Simulation summary

[r2SCAN meta-GGA] WNi4 [I4/m], r2SCAN structure: vF (Fermi-surface average) = 2.69 ×10⁵ m/s